Compound	Symmetry	System	Theory	ΔE_sub [eV]
VCo3	Pm-3m	As substituting for V, 1 in 8	HSE06 hybrid DFT	0.26